Computed values

We ran ωB97X-D3(BJ) on gaseous SePhCl⁺ (doublet, cation of: chloro(phenyl)selenium) and found that its Se(center)–C(ligand) distance is 1.834 Å, its distance between Se and Cl is 2.090 Å and its carbon–selenium–chlorine angle is 104 degrees.